Crystal	Symmetry	Case	Theory	Result
TiPtSTe3	P3m1	neutral S vacancy, 24-atom cell	rVV10	electronic density of states near the Fermi level (within about 0.4 eV) 0.502 states/eV per atom; spin polarization ratio near the Fermi energy 21.46 %; total spin moment ms of the cell 2.213 Bohr magnetons; largest atomic spin magnetic moment 0.600 Bohr magnetons
ZnRhMg	I4mm	magnesium-site silver, 1 of 9 replaced	HSE06 hybrid DFT	electronic density of states near the Fermi level (within about 0.4 eV) 0.225 states/eV per atom